Computed values

- N-for-O substitution in amorphous In-Ga oxide with 1 In to every 1 Ga, O site, original bond lengths 1.81 Å (Ga), 2.05 Å (In), 2.21 Å (In): DD-PBE0 (remark: a learned potential made the glass; not checked against measurements, and a related check on crystals missed; a single hole may be bound too weakly; one site in one model) effective Hubbard correlation energy U of the defect -0.14 eV
- an interstitial O2 molecule in amorphous In-Ga oxide (In:Ga = 1:2), at a site beside a void where it rests at charge 0 as a triplet O2 molecule, with O bonded to In at 2.61 Å, and O bonded to no metal: HSE (remark: a learned potential made the glass; not checked against measurements, and a related check on crystals missed; one site in one model) effective Hubbard correlation energy U of the defect 0.19 eV
- an O vacancy near the interface of amorphous HfO2 on amorphous InGa3Zn2O8, 1.4 Å into the amorphous InGa3Zn2O8 from interface 1, at a site bonded to 2 Ga + 1 Hf: r²SCAN (remark: one site in one model; includes a wider rearrangement of the stack; not converged with the cell's size; a lower structure may be missing; the same calculation in HSE06 missed its lab check) effective U for charge state +1 -1.84 eV
- N on O's site in amorphous In-Ga-Zn oxide (In:Ga:Zn = 5:1:3), at an O site originally bonded to Zn at 2.06 Å, In at 2.09 Å, In at 2.12 Å, In at 2.46 Å: HSE (remark: a learned potential made the glass; not checked against measurements, and a related check on crystals missed; a single hole may be bound too weakly; one site in one model) effective Hubbard correlation energy U of the defect 0.32 eV
- self-trapped holes (peroxide, charge state +2) in amorphous In-Zn-O (In:Zn = 2:1), on atoms within a few Å of an O site at the top of the valence band, originally bonded to Zn at 1.91 Å, Zn at 2.13 Å, In at 2.14 Å, In at 2.18 Å: HSE06 (relaxed in HSE06) (remark: a learned potential made the glass; not checked against measurements, and a related check on crystals missed; one site in one model; includes a lasting rearrangement of the glass) effective Hubbard correlation energy U of the defect -1.15 eV
- N_O defect in a-In-Ga-Zn-O with a cation ratio of In:Ga:Zn = 2:3:1, at an O site originally bonded to Ga at 1.86 Å, In at 2.05 Å, Ga at 2.23 Å: DD-PBE0 (remark: a learned potential made the glass; not checked against measurements, and a related check on crystals missed; a single hole may be bound too weakly; one site in one model; may include the glass's own relaxation) effective Hubbard correlation energy U of the defect -0.49 eV
- (O2)_i in amorphous In–Ga–Zn–O (In:Ga:Zn = 2:1:1), at a site beside a void where it rests at charge 0 as a triplet O2 molecule, with O bonded to In at 2.61 Å, and O bonded to Zn at 2.30 Å: HISS (remark: a learned potential made the glass; not checked against measurements, and a related check on crystals missed; one site in one model; includes a lasting rearrangement of the glass) effective Hubbard correlation energy U of the defect 0.46 eV
- O2 as a molecular interstitial in a low-density model of amorphous InGaZnO4 at 5.24 g/cm³, void-adjacent site whose q = 0 configuration is triplet O2 with neither O metal-bound: r²SCAN (remark: a learned potential made the glass; not checked against measurements, and a related check on crystals missed; one site in one model) effective Hubbard correlation energy U of the defect 0.10 eV